Simulation summary

SrW4Ge (Pmm2) / r2SCAN meta-GGA / DOS at the Fermi level 0.44 per eV per atom
antiperovskite MgCo3C / r2SCAN meta-GGA / DOS at the Fermi level 0.382 per eV per atom
Co2In2Si3 (P-3m1) / r2SCAN meta-GGA / DOS at the Fermi level 0.33 per eV per atom
V4Si (R32) / r2SCAN meta-GGA / DOS at the Fermi level 1.24 per eV per atom